| formula | space group | system | theory | remark | result |
|---|---|---|---|---|---|
| W<sub>2</sub>AlC | P6<sub>3</sub>/mmc | - | N12 | - | volume 13.0 Å³ per atom |
| RuCo<sub>4</sub>Ir<sub>3</sub> | Pmmm | - | LDA | - | DOS near E<sub>F</sub> (about ±0.2 eV) 1.331 states/eV per atom; degree of spin polarisation around E<sub>F</sub> 0.82 %; maximum local spin moment 0.732 μ_B |
| Cu6InGe | P4/mmm | - | HISS | - | calculated band gap 0.00 eV |
| V<sub>5</sub>W<sub>3</sub>Pd<sub>4</sub> | I4mm | ordered, space group I4mm, 67% unlike pairs | r²SCAN+SOC | doubtful: it includes the strain energy of another functional's geometry | enthalpy of formation -0.08 eV atom⁻¹ |